Calculations on Ag2InGaGeO6 (C2) with PBEsol (remark: doubtful) yield a one-third of the trace of the high-frequency dielectric tensor of 4.496 and a direction-averaged n(0) of 2.120.